Calculated properties

Q: What does PBE0@PBE give for ordered In1.5Al0.5O3 (space group R3) (-1.2% biaxial strain in the (10-10) plane)?
A: The calculated band gap is 3.84 eV.

Q: What does DFT-HSE06 give for Li5ScN2Te (space group P4/mmm) (on the lattice of Li5GaN2Te)?
A: The calculated band gap is 0.98 eV.